| Crystal | Space group | Case | Functional | Substitutional energy [eV] |
|---|---|---|---|---|
| SrCa2Pd2 | P4/mbm, no. 127 | gold-for-palladium substitution, 1 in 12 | r²SCAN | -0.44 |